Simulation summary

the gas-phase dissociative ionization e⁻ + CoCl2(PH3) → CoCl(PH3) + Cl⁺ + 2 e⁻
functional: r2SCAN-D4//ωB97X-D3(BJ)
remark: not checked against measurements
thermochemical onset at 0 K: 16.42 eV